First-principles data

| Compound | Case | Theory | Remark | Result |
|---|---|---|---|---|
| low-density non-crystalline InGaZnO<sub>4</sub> (mass density 5.24 g/cm³) | nearest metal to an H on metal at interstitial H (charge -1) | LAK ΔSCF on r2SCAN geometries | not checked against measurements; a learned potential made the glass; some sites include a lasting rearrangement of the glass; most sites probably have a lower form | dispersion (1 s.d.) of indium 3d core-level shifts among the 10 such sites occupied by indium 0.31 eV |
| amorphous indium-zinc oxide (1:2 In:Zn) | metal with a share of the trapped electrons at an O vacancy holding one H (charge -1; with two electrons trapped on metals) | HSE06 ΔSCF on r2SCAN geometries | not checked against measurements; a learned potential made the glass; most sites may ionize in a larger cell; most sites are probably less stable than at charge +1 | dispersion (1 s.d.) of indium 3d core-level shifts among the 7 such sites occupied by indium 0.24 eV |
| amorphous indium-zinc oxide (5:1 In:Zn) | metal atom (of those within 4 Å) whose 1s level changes most at interstitial H (charge +1) | HSE06 ΔSCF on r2SCAN geometries | not checked against measurements; a learned potential made the glass | dispersion (1 s.d.) of indium 3d core-level shifts among the 5 such sites occupied by indium 0.07 eV |
| amorphous In-Ga-Zn oxide (In:Ga:Zn = 3:1:1) | metal atom (of those within 4 Å) whose 1s level changes most at interstitial H (charge +1) | r2SCAN ΔSCF | not checked against measurements; a learned potential made the glass; some sites include a lasting rearrangement of the glass | dispersion (1 s.d.) of indium 3d core-level shifts among the 11 such sites occupied by indium 0.17 eV |
| amorphous In2O3 | metal with a share of the trapped electrons at interstitial H (charge -1; with two electrons trapped on metals) | LAK ΔSCF on r2SCAN geometries | not checked against measurements; a learned potential made the glass; most sites may ionize in a larger cell; some sites aren't minima in HSE06; most sites include a lasting rearrangement of the glass; most sites are probably less stable than at charge +1 | dispersion (1 s.d.) of indium 3d core-level shifts among the 29 such sites occupied by indium 0.22 eV |